Calculated properties

Q: What does DFT (r2SCAN) give for Ru4PdAl5 (P4/mmm)?
A: The hyperbolic spectral bandwidth Δ(ħω) is 0.00 eV and the average interband ε₂ between 800 and 2500 nm is 20.

Task: estimate the DFT (r2SCAN) result for Mg5Pd4Sn (P4/mmm, no. 123).
Answer: hyperbolic spectral bandwidth Δ(ħω) 0.00 eV and average interband ε₂ between 800 and 2500 nm 42